First-principles data

PBEsol gives Ru7Ni3 [Amm2, #38] (+1.6% biaxial strain in the (100) plane, other dimensions held) a density of states within about 0.2 eV of the Fermi energy of 1.222 states/eV per atom.

PBE gives Nb4AsP3 [C2] (remark: doubtful) a density of states within about 0.2 eV of the Fermi energy of 0.126 states/eV per atom.

PBEsol predicts that V6BiSb [P-6m2, #187] (+1% biaxial strain in the (11-20) plane) has a density of states within about 0.2 eV of the Fermi energy of 0.822 states/eV per atom.

PBE gives AlInAs2 [P4/mmm, #123] a density of states within about 0.2 eV of the Fermi energy of 0.382 states/eV per atom and a Fermi velocity averaged over the Fermi surface of 8.661 10⁵ m/s.

r2SCAN+D4 predicts that CsCl-type ErZn (-1% uniaxial strain along [110]) has a density of states within about 0.2 eV of the Fermi energy of 1.255 states/eV per atom, a Fermi velocity averaged over the Fermi surface of 2.443 10⁵ m/s, a spin polarisation near the Fermi level of -44.72 %, a largest local magnetic moment (spin contribution) of 2.780 μ_B and an axial stress under uniaxial loading (tensile positive) of -1.089 GPa.

r2SCAN predicts that TaSSe [R3m, #160] has a density of states within about 0.2 eV of the Fermi energy of 0.747 states/eV per atom and a Fermi velocity averaged over the Fermi surface of 2.747 10⁵ m/s.

PBE+D3(BJ) gives V2SeTe3 [P3m1, #156] (on the lattice of Mo2SeTe3) a density of states within about 0.2 eV of the Fermi energy of 0.494 states/eV per atom, a spin polarisation near the Fermi level of -27.83 % and a largest local magnetic moment (spin contribution) of 0.842 μ_B.

PBEsol predicts that PbCdH4 [P4/mmm, #123] (at 2 GPa) has a density of states within about 0.2 eV of the Fermi energy of 0.127 states/eV per atom.